## monoclinic Hf₄N₃ (space group C2/m, #12)
HSE results
atomic volume: 13 Å³ per atom

## PICl6 (space group P-421m), at 2 GPa
r²SCAN+D3(BJ) results
computed energy band gap: 2.7 eV

## tetragonal UNiSb₂ (space group P4/nmm, #129)
MS0 results
remark: not the ground state
magnetization M: 0.5 μ_B/atom

## RhFeBi2O8 (space group Cmmm)
LDA results
electronic DOS in a window of about ±0.4 eV centered on the Fermi energy: 0.531 states/eV per atom
DOS spin polarization near EF: -6.75 %
max. atomic spin moment ms: 3.419 Bohr magnetons